Simulation summary

crystal, space group, system, functional, remark, result
Rb₄CdO₃, C2/m, -, DFT-r2SCAN, -, mass per unit volume 4.29 g/cm³; formation energy with respect to competing phases 94 meV per atom; energy of cohesion 2.68 eV per atom
NC-Si-Si-OH dimer structure, -, -, "VASP (PBE, half hole)", -, N 1s chemical shift -0.73 eV; Si 2p core-level shift of the left atom 0.65 eV; Si 2p core-level shift of the right atom 0.87 eV
Na₂In₂SnO₆, C2/m, -, r²SCAN+rVV10, -, formation energy per atom -1.90 eV per atom
TiP2, Pnma, (011) surface, DFT-r2SCAN, -, surface energy γ 1.20 J/m^2
Mg₂CdF₆, P3̄1m, -, DFT-r2SCAN, -, net magnetic moment μ 0.00 μB/atom
BaYAuTe3, Cmcm, -, DFT-r2SCAN, -, net magnetic moment μ 0.00 μB/atom
Zr₂ON₂, C2/m, scandium atom occupying a zirconium lattice site (Sc_Zr), DFT-r2SCAN, -, Huang-Rhys factor of the defect 9.1; RT width of the acceptor PL band 0.47 eV
CHA zeolite SiGeO₄ containing 0 –CH₂– linkages, -, -, our DFT code (PBE-D4), -, static permittivity 3.61; H₂O binding energy (BE) 39.7 kJ/mol; volumetric mass density 2.13 g/cm³
Lu₃Ga₅O₁₂ garnet, -, -, DFT-r2SCAN, -, net magnetic moment μ 0.00 μB/atom
Sn in Ag at 220 °C and −0.8 GPa, -, -, PBEsol barriers and modes in the five-frequency model, positive pressure is hydrostatic tension, common logarithm of the diffusion constant of the solute in cm²/sec -18.87
H₃CO-Si-O-Si-CH₃ surface dimer (ε = +1.5%), -, -, DFT-PBE, -, energy cost of strain and steric crowding 0.07 eV per dimer
"Si: the Si(001) surface with 1 B, 1 P and 1 H added, and 1 Si removed, structure 25a201", -, -, DFT-r2SCAN, -, energy referenced to the starting point -1.45 eV
AgAlS₂ (silver aluminum sulfide), P3m1, (101̄0) surface plane, r²SCAN+rVV10, may be polar, surface energy γ 0.66 J/m^2
Sc3PtGa3Ge2, P-62m, -, DFT-r2SCAN, -, average volume per atom 17.4 Å³ per atom
PrAuSi (101̄2) surface, P6₃/mmc, -, DFT-r2SCAN, -, WF 3.56 eV
CsBa₂PtAu₂, Cmcm, -, DFT-PBE, -, formation energy per atom -0.58 eV per atom
InP film of thickness 1 µm and doping density 3 × 10^16 cm^-3, -, -, VASP (mBJ), -, BV 46.0 V; log10(J_tunnel) at VBR -13.3 A/cm²; electron-initiated impact ionisation threshold 3.29 eV; e⁻ drift velocity at breakdown 0.533 10⁷ cm/s; field at which the hole ionization coefficient β equals 10⁴ cm⁻¹ 0.437 MV/cm
Ta₇Mo₂Pb, P4/nmm, -, r²SCAN+rVV10, -, average volume per atom 18.5 Å³ per atom
Cs₃MgH₅, P4/mmm, -, DFT-r2SCAN, -, mass per unit volume 3.54 g/cm³; formation energy with respect to competing phases 32 meV per atom; energy of cohesion 2.00 eV per atom
CaIrSi, P2₁3, -, DFT-r2SCAN, -, formation energy per atom -0.80 eV per atom
NpB₂ (neptunium diboride), P6/mmm, (101̄1) surface plane, DFT-PBE, -, WF 2.89 eV
FeAlB, Cmcm, -, DFT-r2SCAN, -, net magnetic moment μ 0.49 μB/atom
4H-SiC with aluminum doping of 10^18.9 cm⁻³ for a growth temperature of 2200 °C and an anion share of 0.8, -, -, our DFT code (r²SCAN), "in holes, at the solubility limit", doping limit in cm⁻³ (log10) 20.62
KZrTe2, R-3m, (10-14) surface, r²SCAN+rVV10, -, surface energy γ 0.41 J/m^2
Zn₂GaSe₃I, P1, -, r²SCAN+rVV10, -, formation energy per atom -0.69 eV per atom
HfNI, R-3m, -, r²SCAN+D4, -, calculated band gap Eg 1.24 eV
BaSc₄Au₃Sn, P4/nmm, -, DFT-r2SCAN, -, mass per unit volume 7.74 g/cm³; formation energy with respect to competing phases 10 meV per atom; energy of cohesion 4.33 eV per atom; density of states at the Fermi energy 0.54 per eV per atom
Ta₇Mo₂Sn (001) surface, P4/nmm, -, r²SCAN+rVV10, -, surface energy γ 0.47 J/m^2
PbFCl-type lead fluoroiodide, -, -, r²SCAN+rVV10, -, mass per unit volume 7.43 g/cm³; formation energy with respect to competing phases -18 meV per atom; energy of cohesion 3.50 eV per atom
BaCuGe, Pnma, -, DFT-r2SCAN, -, mass per unit volume 5.75 g/cm³; formation energy with respect to competing phases 18 meV per atom; energy of cohesion 3.73 eV per atom; density of states at the Fermi energy 0.47 per eV per atom
"Ge(OMe)(N1CCC1)3, 100 °C", -, -, B3LYP-D3(BJ) saddle energies with OrbMol vibrations in transition-state theory and a hole-coating simulation, -, "log10 of the precursor exposure needed to coat the hole, in Pa·s 1.47; log10 of the fractional coverage θ on the less reactive surface -9.28"
"GaP–GaAs alloy (25% GaAs) doped with Be to 10^18.9 cm⁻³, grown at 800 °C, anion share 0.4 and a hydrogen partial pressure of 10^−1 bar, with a post-growth anneal at 475 °C", -, -, HSE (33% exact exchange) defect energies in mass action, "in holes, at the solubility limit", doping limit in cm⁻³ (log10) 19.11